DFT results

Calculations on cobalt incorporated on the nickel sublattice (Co_Ni) (site 1 of 4) in trigonal IrPt4Ni7 (space group P-3m1, no. 164) (doped with 14.3% cobalt) with DFT (r2SCAN) yield a N(E) within ~0.4 eV of E_F of 1.014 states/eV per atom, a spin polarization P close to the Fermi level of -53.63 %, a total spin moment m_s of the cell of 7.844 μB and a maximum spin magnetic moment on a single atom of 2.045 μB.
With DFT (LDA), we obtain for tetragonal Ti2CoPd (space group P4/mmm, no. 123) (remark: doubtful: it includes the strain energy of another functional's geometry) a formation energy from the elements of -0.5 eV per atom.
Calculations on orthorhombic La2Pt4CuSi3 (space group C222, no. 21) with DFT (r2SCAN) yield a lattice constant a of 6.071 angstrom, a cell parameter along the b axis of 6.090 angstrom and a cell parameter along the c axis of 9.895 angstrom.
Calculations on neutral antisite platinum on the selenium sublattice (Pt_Se) in rhombohedral Ti3PtSe6 (space group R-3, no. 148) (30 atoms per supercell) with rev-vdW-DF2 (remark: doubtful: the average over energy may be far from the value at the Fermi level itself, and can even change the other way) yield a N(E) within ~0.4 eV of E_F of 0.544 states/eV per atom.
Calculations on triclinic BiSe2Cl4 (space group P-1, no. 2) with vdW-DF-cx yield a directional harmonic mean hole mass ⟨1/m_h*⟩⁻¹ of 1.328 m_0.
With r2SCAN+rVV10, we obtain for a neutral vacant antimony site (Va_Sb) (4-fold site) in tetragonal CaNiSb2 (space group P4/nmm, no. 129) (32 atoms per supercell) a N(E) within ~0.4 eV of E_F of 0.563 states/eV per atom.
With DFT (LDA), we obtain for Ag substituting for Ni in Ni2As (space group Fm-3m) (1 in 16) a N(E) within ~0.4 eV of E_F of 0.795 states/eV per atom.
Calculations on rhombohedral CaTiF6 (space group R-3, no. 148) with DFT (PBEsol) yield a lattice constant a of 5.780 angstrom and a cell parameter along the c axis of 14.27 angstrom.
Calculations on tetragonal Rb2HgGeSe4 (space group I-4, no. 82) with DFT (r2SCAN) yield an electron band mass of 0.33 m_0.
Calculations on calcium incorporated on the barium sublattice (Ca_Ba) in cubic Ba4Fe3PbO12 (space group Im-3m, no. 229) (substituted fraction x = 1/8) with DFT (PBEsol) yield a N(E) within ~0.4 eV of E_F of 0.264 states/eV per atom, a total spin moment m_s of the cell of 23.03 μB and a maximum spin magnetic moment on a single atom of 2.907 μB.
Calculations on Mo4Cr3 (space group I4/mmm) with HISS yield a calculated bandgap energy of 0.0 eV.
With MACE-MPA-0 (machine-learned potential), we obtain for the (001) surface of monoclinic Co3Pt4Ni2 (space group C2/m, no. 12) (15.0 Å thick film) a surface energy γ of 2.3 J/m2.